{"formula": "InGaSTe", "sg": "#160", "case": "two-dimensional crystal, 2 monolayers", "xc": "TM", "theoretical band-gap energy [eV]": 1.16}
{"formula": "4H(b)-TaSe₂", "xc": "vdW-DF3-opt1", "D(E) averaged from about 0.4 eV below to about 0.4 eV above EF [states/eV per atom]": 0.562}
{"formula": "BiSbSe₂Te", "sg": "#2", "case": "bromine replacing selenium (next to 2 Bi and 1 Sb), on 1 of 12 sublattice sites", "xc": "PBEsol+D3(BJ)", "remark": "doubtful: it includes the strain energy of another functional's geometry", "ΔE_sub [eV]": -0.46}
{"formula": "NbOI₃", "sg": "#5", "case": "vanadium replacing niobium, on 1 of 6 sublattice sites", "xc": "rVV10", "theoretical largest energy gap near the Fermi level [eV]": 0.319, "theoretical electronic gap between occupied and empty levels [eV]": 0.319}
{"formula": "NbVSb₄ (niobium vanadium antimonide)", "sg": "#8", "case": "(010)-oriented surface, d_slab = 7.2 Å", "xc": "DFT-r2SCAN", "electron work function [eV]": 4.52}
{"formula": "Be₂Zn₃SSe₄", "sg": "#44", "xc": "DFT-HSE06", "D_calc [g/cm^3]": 4.686, "mean NN distance [Å]": 2.272, "lattice parameter a [Å]": 3.823, "b-axis lattice constant [Å]": 19.22, "lattice parameter c [Å]": 5.423, "average nearest-neighbor distance around Zn (CN = 4) [Å]": 2.411}
{"formula": "L12 AgCu₃", "case": "(111)-oriented surface, d_slab = 4.3 Å", "xc": "DFT-r2SCAN", "γ_surf [J/m^2]": 1.26}
{"formula": "Y₃PbC (yttrium lead carbide)", "sg": "#221", "xc": "DFT-r2SCAN", "isotropic Poisson ratio (VRH)": 0.194, "vL (polycrystal) [km/s]": 4.973, "transverse sound velocity vt of the polycrystalline aggregate [km/s]": 3.065, "elastic Debye temperature θD [K]": 350.8}
{"formula": "Sr2Pt4Si3", "sg": "I-4m2", "xc": "PET-OMAD-S (machine-learned potential)", "bulk modulus B0 [GPa]": 118}
{"formula": "Fe-Ni compound Fe₈Ni", "sg": "#139", "case": "(110)-oriented surface, d_slab = 11.9 Å", "xc": "DFT-r2SCAN", "γ_surf [J/m^2]": 2.64}
{"formula": "CrRh2", "sg": "P63/mmc", "case": "(10-10) surface, 4.6 Å film", "xc": "GAM", "remark": "doubtful", "magnetic moment per atom [Bohr magnetons per atom]": 0.24}
{"formula": "Ca₂PbBr₆ (calcium lead bromide)", "sg": "#12", "case": "two-dimensional crystal, 2 monolayers", "xc": "r2SCAN+D3(BJ)", "me* [m₀]": 0.71}